First-principles data

crystal, case, theory, remark, result
bare (10-10)-oriented GaN surface, "ordered monolayer of the amine C8H19N (R-NH2 → RNH2*, R = octyl), molecules packed at 4.06 per nm², 2 to a cell", r²SCAN+rVV10 on rev-vdW-DF2 geometries, "this kind of calculation missed its lab check; such changes were mostly too negative; protons moved, so the layer isn't quite the equation's product", "ΔWF upon coating (vacuum-level offset, band bending not included) -1.54 eV"
"a-Si3N4 (NH2 areal density = 4.3 nm⁻², NH areal density = 4.3 nm⁻²)", "etch step (*N)3Si(NH2) + HF(g) + HF(g) → (*N)3SiF + HF(g) + NH3(g) (HF replacing NH2, with a second HF as the proton's relay), Si site with initial Si-N bond lengths of 1.72, 1.75, 1.77 and 1.77 Å, cleavage of the 1.72 Å bond, 1.16 nm² surface cell", RPBE//r²SCAN+rVV10, "r2SCAN+rVV10 missed its lab check on barriers; a higher saddle may lie on the way; its edge-sharing tetrahedra may be unusually reactive; one patch of a glass that a learned potential made; one site of one small amorphous model; the saddle covers only a later part of the step; the surface is metastable, as it has a lower form", ΔETS vs. isolated reactants 0.04 eV